First-principles data

Tm2Cr2O7 (I41/a) / r2SCAN+U / incompressibility: 219 GPa
Bi2Co2O5 (Pc) / r2SCAN+U+rVV10 / max. atomic moment: 2.49 μ_B / μ_0M_s: 0.00 T / E(lowest non-FM order) − E(FM): -31 meV per magnetic atom
V2MoO4 (Cc) / r2SCAN+U / calculated minimum vertical gap between the valence and conduction bands: 0.72 eV
Zn2ZrO4 (R-3m) / DFT (r2SCAN) / enthalpy of formation: -2.38 eV per atom
VNiSi2 (Pnma) / DFT (r2SCAN) / calculated energy gap: 0.00 eV
Fe2PdSn (P3m1) / PET-OMat, harmonic, on a structure that the potential relaxed and DFT didn't / minimum optical mode frequency at Γ from a machine-learning force field (MLFF, imaginary modes negative): 18 cm-1 / highest zone-centre mode wavenumber from an ML force field neglecting LO/TO splitting: 289 cm-1 / minimum phonon frequency over cell-doubling q-points with a machine-learned interatomic potential (negative values denote imaginary frequencies): -20 cm-1 / imaginary soft-mode frequency from an ML potential (most negative value, 0 if none): -20 cm-1 / MLIP maximum phonon frequency: 296 cm-1
MoNi4 (I4/m) / DFT (r2SCAN) / magnetization M: 0.00 μ_B/atom
CSb7 (P-3m1) / r2SCAN+rVV10 / V/N: 28.3 Å^3/atom
(10-11)-oriented AlNbN2 surface (P63/mmc) / DFT (r2SCAN) / surface energy γ: 2.58 J m⁻²
Ge2TaO6 (C2/c) / DFT (r2SCAN) / magnetization M: 0.00 μ_B/atom
K2Ag3AuTe3 (C2/m) / r2SCAN+rVV10 / enthalpy of formation: -0.51 eV per atom
(101)-oriented HgGeSb2 surface (I-42d) / r2SCAN+rVV10 / work function: 4.48 eV
Cu5AgP2 (P4mm) / r2SCAN+rVV10 / calculated energy gap: 0.00 eV
chalcopyrite AgInS2 (I-42d) / r2SCAN+rVV10 / magnetization M: 0.00 μ_B/atom
VO (P42/mmc) / r2SCAN+U (remark: not an altermagnet) / current spin polarization P (maximized over direction): 0.00 % / maximal altermagnetic spin-splitting energy: 0.00 eV / avg. altermagnetic splitting ΔE_avg: 0.000 eV
Sr2FeH6 (Fm-3m) / DFT (r2SCAN) / incompressibility: 55 GPa